Calculated properties

formula	symmetry	case	functional	remark	result
Mo–CO bond cleavage in adsorbed Mo(CO), giving Mo* + CO*, on Mo(110)	-	-	r2SCAN+rVV10//rev-vdW-DF2	the same calculation in rev-vdW-DF2 missed its lab check	activation barrier relative to the adsorbed reactant 0.20 eV
amorphous multicomponent oxide with In, Ga and Zn cations in a mole ratio of 10:1:1	-	O atom (bonded to 2 In and 1 Ga; 3.95 Å from the defect) at interstitial H (charge -1; as a hydroxyl; nearest metals Zn at 2.5 Å, In at 2.6 Å, In at 2.7 Å, In at 3.4 Å and In at 3.6 Å)	DFT (r2SCAN)	such values missed their lab check; a learned potential made the glass; it may ionize in a larger cell; metals trap two of the electrons, and in HSE06 such forms are almost never as stable as charge +1; includes a lasting rearrangement of the glass	¹⁷O quadrupolar coupling constant C_Q 5.44 MHz; asymmetry parameter η of the electric field gradient tensor 0.24
(111) face of silicon whose topmost atoms each carry a single chlorine atom	-	C atom (in CH3; bonded to 3 H, and to Si of the surface) of reacted AlMe3 (split into C2H6AlCl (with Cl from the slab, with no bond to the surface) and CH3 (on Si)), at a coverage of 0.87/nm²	r2SCAN+rVV10	other products may be lower	bond distance R(C–H) 1.09 angstrom; C–Si bond length to the surface 1.89 angstrom; vertical distance above the highest heavy atom of the adsorbate-free surface -0.1 angstrom
CuAl	C2/m	Al vacancy, cell with β = 125°	PBEsol + transition-state theory with r2SCAN vibrations	the same calculation in r2SCAN missed its lab check on diffusion in compounds; its lowest form is Cu vacancy plus Cu on Al's site	log10 D<sub>d</sub> ∥ a (defect diffusivity in cm²/s, T = 300 °C) -11.2
zircon-type hafnium(IV) silicate	-	oxygen–hafnium divacancy, charge -3, spin 1/2, about Cs symmetry, nucleus: Hf with 8 O at 2.11 to 2.26 Å, 3.65 Å from the atom with the most spin	hybrid DFT (HSE06)	-	integrated spin magnetization in the atom's Voronoi volume 0.012 electrons; site-projected net spin of s character (PAW sphere) 0.001 electrons; N<sub>p</sub>↑ − N<sub>p</sub>↓ in the atom's PAW sphere 0.001 electrons; atomic d spin population ρ<sub>d</sub> (PAW sphere) 0.010 electrons
clean Cu(111)	-	reaction RuO4 → RuO4* (between the inhibitors) at a full inhibitor layer of 1,2,4-triazole (bound by triazole → C2H2N3* + ½ H2; 5.4 per nm²), 10 Pa gas pressure, 1.48 nm² cell	transition-state theory on rev-vdW-DF2//r2SCAN+rVV10	not checked against measurements; a structure isn't fully relaxed; from a constrained structure, not a true saddle; the inhibitors move aside, over an unknown barrier; the top may be a constrained point on the way into the layer; with estimated vibrations	log10(k<sub>rev</sub>/s⁻¹) at 250 °C 0.2
amorphous TiO<sub>2</sub> with 4.1 OH/nm²	-	reaction [C4H9S]* + Ru(EtCp)2 → EtCp* + [C4H9S]Ru(EtCp) (Ru(EtCp)2 = bis(ethylcyclopentadienyl)ruthenium) at a full inhibitor layer of butanethiol (bound by BuSH + OH* → C4H9S* + H2O; 2.7 per nm²), 1.46 nm² surface unit cell	HSE06-D3(BJ)//r2SCAN+rVV10	not checked against measurements; from a constrained structure, not a true saddle; one patch of a glass that a learned potential made; the constraint may raise the top; the products lie above the transition state	TS energy relative to separated reactants 1.25 eV
Al(N(CH3)2)2Cp adsorbed on Al/Ni-terminated NiAl(110)	-	-	r2SCAN+rVV10//rev-vdW-DF2	the same calculation in rev-vdW-DF2 missed its lab check	formation energy relative to gas-phase Al(N(CH<sub>3</sub>)<sub>2</sub>)2Cp -2.69 eV; formation energy ΔE<sub>f</sub> with respect to solid aluminum and gaseous CH<sub>4</sub>, NH<sub>3</sub> and H<sub>2</sub> 7.76 eV
monoclinic ZrO2	P21/c	Sn on Zr's site, neutral, 1e20 defects/cm³, averaged over directions	HSE06 (partly with r2SCAN force constants) + T-matrix and Boltzmann transport	the same calculation in r2SCAN missed its lab check; the host's anharmonic force constants fit less well than usual	phonon thermal conductivity at 200 K 15.7 W m⁻¹ K⁻¹; phonon thermal conductivity at 400 K 7.69 W m⁻¹ K⁻¹; phonon thermal conductivity at 600 K 5.39 W m⁻¹ K⁻¹
gas-phase dipolar dissociation e⁻ + CF<sub>3</sub>CF<sub>2</sub>CHF<sub>2</sub> → C<sub>2</sub>F<sub>5</sub>⁻ + CHF<sub>2</sub>⁺ + e⁻	-	parent molecule: 1,1,1,2,2,3,3-heptafluoropropane	PBE0-D3(BJ)//ωB97X-D3(BJ)	not checked against measurements	minimum energy thermochemically required for the reaction at 0 K 10.81 eV
isolated system of one neutral copper atom and one neutral tungsten atom	-	lowest-lying state found, central collision (b = 0), energy in the centre-of-mass frame	scalar-relativistic Hartree-Fock	not checked against measurements	distance of closest approach at 300 eV 0.861 angstrom; distance of closest approach at 1000 eV 0.650 angstrom; distance of closest approach at 3000 eV 0.4757 angstrom
isolated Rh atom on suspended defect-free single-layer h-BN, strained 2% biaxially in tension	-	-	HSE06+rVV10 on r2SCAN+rVV10 geometries	not checked against measurements	through-plane migration barrier across the sheet from the landing site 6.17 eV